non-crystalline In–Ga–Zn oxide with [In]:[Ga]:[Zn] = 10:1:1, 12 non-hydroxyl O atoms (those within 4 Å of the defect) at interstitial H (charge -1; as a hydroxyl; nearest metals In at 2.6 Å, In at 2.6 Å, In at 2.6 Å, In at 2.7 Å and In at 3.4 Å) | DFT-r2SCAN (remark: not checked against measurements; a learned potential made the glass; it may ionize in a larger cell; metals trap two of the electrons, and in HSE06 such forms are almost never as stable as charge +1; without the cell's charged background, about 0.2 eV higher per unit of positive charge) | mean initial-state O 1s binding-energy shift (relative to the same atoms without the defect) -0.07 eV
HfO2 (polar orthorhombic, No. 29) doped with Gd and Ta on 3.12% and 3.12% of the cation sites respectively, fully relaxed, one Hf30GdTaO64 SQS, uniform switching through the tetragonal P4_2/nmc structure | DFT-PBEsol (remark: not checked against measurements) | switching barrier 72.2 meV per formula unit | energy of the reversed state relative to the start, with the dopants left in place -1.9 meV per formula unit | spontaneous polarization (half the charge switched along c) 54.0 μC/cm²
amorphous InGaZnO4 with a low mass density of 5.53 g cm⁻³, Zn atom (bonded to 4 O; 2.37 Å from the defect) at interstitial H (charge +1; as a hydroxyl; nearest metals Zn at 2.4 Å, Zn at 2.4 Å, Zn at 2.4 Å, Ga at 2.4 Å and In at 2.7 Å) | DFT-r2SCAN (remark: not checked against measurements; a learned potential made the glass; without the cell's charged background, about 0.2 eV higher per unit of positive charge; with the core hole its sign may differ) | initial-state Zn 1s binding-energy shift (relative to its element's mean in the defect-free film) 0.40 eV | initial-state Zn 1s binding-energy shift (relative to the same atom without the defect) 0.42 eV
a-HfO2 with an OH site density of 6.7 sites/nm², inhibitor layer of pyrrole (bound by pyrrole + OH* → C4H4N* + H2O), 1.19 nm² supercell | r2SCAN+rVV10 (remark: this method missed its lab check on layers' densities and losses; one patch of a glass that a learned potential made; the full layer is unfavourable at 200 °C and 100 Pa) | reaction energy per added molecule (from 2.5 to 3.3 per nm²) 0.51 eV | reaction energy per added molecule (from 3.3 to 4.2 per nm²) 1.24 eV